Computed values

Q: What does DD-r2SCAN give for the W_i defect in alpha-aluminum oxide (total magnetic moment 0 μB for q = +6 and 1 μB for q = +5, metastable configuration at q = +5) (remark: the same atoms are lower as another defect; one charge is never the lowest (negative U); an unsure charge correction)?
A: The mass-weighted atomic displacement between the relaxed +6 and +5 charge states is 1.12 amu^½ Å and the largest shift in atomic position between the relaxed +6 and +5 charge states is 0.07 Å.

Q: What does HSE06 give for the Tc_Si defect in beta-silicon nitride (spin magnetic moments of 1 and 2 μB in charge states +2 and +1, respectively)?
A: The mass-weighted atomic displacement between the relaxed +2 and +1 charge states is 1.50 amu^½ Å and the largest shift in atomic position between the relaxed +2 and +1 charge states is 0.11 Å.

Q: What does HSE06 give for the Fe_Ga–V_Ga center in wurtzite gallium nitride (space group P63mc) (total magnetic moment 6 μB for q = -2 and 5 μB for q = -3, metastable configuration at q = -3) (remark: the spin is unsure)?
A: The mass-weighted atomic displacement between the relaxed -2 and -3 charge states is 1.66 amu^½ Å and the largest shift in atomic position between the relaxed -2 and -3 charge states is 0.10 Å.

Task: estimate the HSE06 result for interstitial O near the interface of amorphous ZrO2 on amorphous Al2O3 (2.6 Å into the amorphous Al2O3 from interface 2, bonded to 2 Al + 1 O at charge +2, bonded to 3 Al at charge -2) (remark: one site in one model; a metastable level; the defect moves or rebonds away from this site; its depth differs with its charge; this method missed its lab check; includes rebonding).
Answer: ΔQ between the relaxed geometries of charge states 0 and -1 12.0 amu^½ Å

Q: What does HISS give for the Pt_Ge defect in tetragonal germania (spin magnetic moments of 1 and 0 μB in charge states +1 and 0, respectively)?
A: The mass-weighted atomic displacement between the relaxed +1 and 0 charge states is 0.88 amu^½ Å and the largest shift in atomic position between the relaxed +1 and 0 charge states is 0.06 Å.

Task: estimate the HISS result for the N_C defect in cubic diamond (carbon) (spin magnetic moments of 1 and 0 μB in charge states 0 and -1, respectively).
Answer: mass-weighted atomic displacement between the relaxed 0 and -1 charge states 0.61 amu^½ Å and largest shift in atomic position between the relaxed 0 and -1 charge states 0.14 Å

Task: estimate the r²SCAN result for the Si_i defect in diamond cubic silicon (spin magnetic moments of 0 and 1 μB in charge states +2 and +1, respectively) (remark: one charge is never the lowest (negative U)).
Answer: mass-weighted atomic displacement between the relaxed +2 and +1 charge states 2.85 amu^½ Å and largest shift in atomic position between the relaxed +2 and +1 charge states 0.47 Å

Q: What does HSE06 give for the Ti_Ga–H_i center in monoclinic gallium(III) oxide (Ga site, CN = 6 (O), d_avg = 2.00 Å, M = 0 μB (q = +2), 1 μB (q = +1), metastable at q = +1) (remark: the pair isn't bound at some charges)?
A: The mass-weighted atomic displacement between the relaxed +2 and +1 charge states is 1.54 amu^½ Å and the largest shift in atomic position between the relaxed +2 and +1 charge states is 0.12 Å.

Q: What does DD-r2SCAN give for the Hf_Al–V_N center in 2H-aluminum nitride (spin magnetic moments of 1 and 0 μB in charge states +3 and +2, respectively) (remark: the pair isn't bound at some charges)?
A: The mass-weighted atomic displacement between the relaxed +3 and +2 charge states is 3.07 amu^½ Å and the largest shift in atomic position between the relaxed +3 and +2 charge states is 0.48 Å.

Task: estimate the HISS result for the W_Hf–V_Hf center in monoclinic hafnia (space group P21/c) (spin magnetic moments of 0 and 1 μB in charge states 0 and -1, respectively) (remark: one charge is never the lowest (negative U)).
Answer: mass-weighted atomic displacement between the relaxed 0 and -1 charge states 6.04 amu^½ Å and largest shift in atomic position between the relaxed 0 and -1 charge states 1.13 Å

Task: estimate the HISS result for Sn on Zr's site in monoclinic ZrO2 (space group P21/c) (net spin 0 μB at charge 0 and 1 μB at charge -1) (remark: one charge is never the lowest (negative U)).
Answer: mass-weighted atomic displacement between the relaxed 0 and -1 charge states 2.18 amu^½ Å and largest shift in atomic position between the relaxed 0 and -1 charge states 0.24 Å

Task: estimate the DD-r2SCAN result for the Ti_i defect in zinc-blende gallium arsenide (space group F-43m) (spin magnetic moments of 2 and 3 μB in charge states +2 and +1, respectively).
Answer: mass-weighted atomic displacement between the relaxed +2 and +1 charge states 1.66 amu^½ Å and largest shift in atomic position between the relaxed +2 and +1 charge states 0.10 Å